Simulation summary

crystal  case  method  remark  result
α-cristobalite SiO2(101) slab with 4.9 single Si–OH groups per square nanometer of surface  reaction O-SiH2(NEt2)* + NH2 → O-SiH(NEt2)* + NH3 (hydrogen abstraction by a radical; following O-H* + SiH2(NEt2)2 → O-SiH2(NEt2)* + HNEt2; the grafted Si is bonded to one O of the surface), periodic cell with a 1.63 nm² cross section  r2SCAN+rVV10  -  highest occupied level of the slab (after the step, with any gaseous product gone, relative to vacuum) -4.87 eV; lowest unoccupied level of the slab (after the step, with any gaseous product gone, relative to vacuum) -2.56 eV; change in the cell's outward dipole (after the step, with any gaseous product gone, from the surface before the step) -0.03 e Å
non-crystalline InGaZnO4  O atom (bonded to 2 In and 1 Zn; 3.64 Å from the defect) at an O vacancy holding one H (charge +1; as H on metal; the missing O was bonded to 3 In and 1 Ga; nearest metals In at 1.9 Å, In at 2.1 Å, Ga at 2.4 Å, In at 2.4 Å and Ga at 3.3 Å)  DFT-r2SCAN  not checked against measurements; a learned potential made the glass; includes a lasting rearrangement of the glass; without the cell's charged background, about 0.2 eV higher per unit of positive charge; with the core hole its sign may differ  initial-state O 1s binding-energy shift (relative to its element's mean in the defect-free film) -0.18 eV; initial-state O 1s binding-energy shift (relative to the same atom without the defect) 0.14 eV